Simulation summary

1. LaCuAl3 (I4mm, no. 107): r2SCAN meta-GGA bulk modulus 86 GPa
2. YPtAs (P63/mmc, no. 194): r2SCANh volume 20.0 Å³/atom